First-principles data

According to the study of adsorption in HSE06+D4 (starting from r²SCAN's structures), the (1 0 0) face of triclinic La₂W₂O₉ [P-1] has an E_ads of OH (HSE06+D4) of 2.35 eV.

At the r²SCAN+rVV10 level, La2GeTe [P42/mmc] (face: (0 0 1)) shows a proportion of the equilibrium crystal habit covered by {001} faces of 35 %.

At the DFT (r2SCAN) level, the (1 6 0) face of orthorhombic Li₂MgCdTe₂Br₂ [Pmc2₁] shows a specific surface energy of 0.21 J/m^2.

According to vdW-DF-cx, monoclinic SiSe [C2/m] has a net spin moment of 0.00 Bohr magnetons per atom.

According to DFT (r2SCAN), Zr10Al29 [C2/m] (no spin) has a formation enthalpy of -0.49 eV/atom.

According to r²SCAN+rVV10, the (10-11) face of hexagonal BaGe₃ [P6₃/mmc] has a specific surface energy of 0.55 J/m^2.

According to DFT (r2SCAN), hexagonal Cu₂Th₃S₇ [P6₃] has a net spin moment of 0.00 Bohr magnetons per atom.

According to r²SCAN+rVV10, the (11-20) face of trigonal ordered Ga₀.₇₅Al₀.₂₅Te [P3m1] has a specific surface energy of 0.69 J/m^2.

At the DFT (r2SCAN) level, tetragonal NiCu₄Be₄Tl [P4/nmm] shows a mass density of 7.78 g/cc, an energy of cohesion of 3.84 eV/atom and a Fermi-level density of states of 0.302 per eV per atom.

At the r²SCAN+rVV10 level, orthorhombic Cs₂Sc₄O₇ [Cmc2₁] shows a net spin moment of 0.00 Bohr magnetons per atom.

At the r²SCAN+rVV10 level, C4N5S3 [P21/c] shows a bulk elastic modulus of 20 GPa.

At the DFT (PBEsol) level, the (10-16) surface of ZnRe3N6 [P63/mcm] shows an E_vac − EF of 5.57 eV.

According to DFT (r2SCAN), monoclinic La₂Sc₃O₇ [C2/m] has a formation enthalpy of -3.67 eV/atom.

According to r²SCAN+rVV10, orthorhombic ordered BaGe₁.₅Si₀.₅ [Pnma] has a calculated band gap of 0.76 eV.

At the DFT (r2SCAN) level, He at an interstitial site (Heᵢ) in tetragonal Hf₄GaGe [I422] (remark: in a cell of 18 atoms) shows a binding energy of an extra helium atom to the host lattice of -2.41 eV and an effective volume of one added helium atom of 4.8 Å³.

At the DFT (r2SCAN) level, the (10-10) surface of PbScIn9Hf(BO3)12 [P3] shows a specific surface energy of 1.21 J/m^2.